{"formula": "monoclinic ZrO2", "case": "Hf-Ga pair (Hf_Zr–Ga_Zr), charge 0, spin 1/2, about C1 symmetry, nucleus: Zr with 7 O at 2.05 to 2.29 Å, 2.29 Å from the atom with the most spin", "xc": "DD-PBE0 on HSE06 geometries", "remark": "a lower, rearranged state exists", "quadrupole coupling eQVzz/h of ⁹¹Zr [MHz]": -35.1, "net spin on the atom (in its Voronoi cell) [electrons]": -0.012}